With r2SCAN on HSE06 geometries, we obtain for an Y dopant on a Si site (Y_Si) in beta-trisilicon tetranitride (charge +1, spin 1, about Cs symmetry, nucleus: N with 2 Si at 1.68 Å and 1 Y at 2.20 Å, 3.0 Å from the atom with the most spin) (remark: in a test radical the isotropic part was over 25% off the all-electron value) a ¹⁴N isotropic hyperfine coupling constant of 4.38 MHz and an axial part b of the ¹⁴N hyperfine interaction (A∥ = a_iso + 2b) of 1.06 MHz.
With PBEsol on HSE06 geometries, we obtain for a missing N atom (v_N) in aluminium nitride (charge -2, spin 1/2, about Cs symmetry, nucleus: N with 4 Al at 1.85 to 2.04 Å, 2.04 Å from the atom with the most spin) a ¹⁴N isotropic hyperfine coupling constant of 6.20 MHz, an axial part b of the ¹⁴N hyperfine interaction (A∥ = a_iso + 2b) of 0.41 MHz, a ¹⁴N NQCC of 0.36 MHz and a spin density integrated over the atom's Voronoi cell of 0.025 electrons.
With DD-PBE0 on HSE06 geometries, we obtain for the vacancy-Fe pair (v_N–Fe_Ga) in gallium(III) nitride (charge +2, spin 2, about Cs symmetry, nucleus: N with 3 Ga at 1.92 to 1.96 Å and 1 Fe at 1.93 Å, 1.93 Å from the atom with the most spin) a ¹⁴N isotropic hyperfine coupling constant of 3.37 MHz, an axial part b of the ¹⁴N hyperfine interaction (A∥ = a_iso + 2b) of 0.74 MHz, a ¹⁴N NQCC of -0.84 MHz and a spin density integrated over the atom's Voronoi cell of 0.131 electrons.
With PBEsol on HSE06 geometries, we obtain for interstitial B in BN (F-43m) (charge +2, spin 1/2, about C3v symmetry, nucleus: N with 5 B at 1.48 to 1.71 Å, 1.48 Å from the atom with the most spin, mean of 3 alike) (remark: this charge is never the stable one) a ¹⁴N isotropic hyperfine coupling constant of 6.13 MHz, an axial part b of the ¹⁴N hyperfine interaction (A∥ = a_iso + 2b) of 2.37 MHz, a ¹⁴N NQCC of -1.03 MHz and a spin density integrated over the atom's Voronoi cell of 0.042 electrons.